1. TaN (space group P-62m), dissolved Cr, rich limits set by the pure elements or spontaneous vacancies, ignoring other compounds: PBEsol on r²SCAN geometries (remark: the same calculation in r2SCAN missed its lab check; may not be converged with the cell's size; this route is in doubt) Q (V_Ta mechanism, equilibrium, Ta-rich, from the most stable site) 7.43 eV, N-rich equilibrium activation enthalpy of diffusion via V_Ta, with its most stable site as the zero of energy 4.75 eV